Simulation summary

compound; symmetry; theory; ΔH_f [eV/atom]; experiment
Fe₃Mn₂Pd₃; P4̄m2, No. 115; r2SCAN meta-GGA; -0.15; -
AgZnInF6; R3; r²SCAN+rVV10; -2.37; -
BrC₃In; R3̄m, No. 166; rev-vdW-DF2; -0.20; -
Al₂CaN₄Ti; R3̄m, No. 166; HSE06 hybrid DFT; -1.31; -
Al₃Co₂Mn; P4/mmm, No. 123; r2SCAN meta-GGA; -0.45; -
Al₃KP₄Sn; R3m, No. 160; r²SCAN+rVV10; -0.61; -
Tl4CaO3; Cc; r2SCAN meta-GGA; -1.14; -
Cd₃O₈Sb₂; I4₁/a, No. 88; r2SCAN meta-GGA; -1.46; -
Cu₃GeIn₆Se₁₂TeTl; R3, No. 146; r²SCAN+rVV10; -0.52; -
BeF₄Li₂; Cmcm, No. 63; r2SCAN meta-GGA; -3.31; BeF4Li2 (hexagonal, R-3): formation enthalpy -2272.7 kJ/mol (298 K)
MnO₄S; Cmcm, No. 63; r²SCAN+U; -1.85; formation enthalpy -1065.3 kJ/mol (298 K)
As₄Ga₂SiZn; I4̄2m, No. 121; r2SCAN meta-GGA; -0.36; -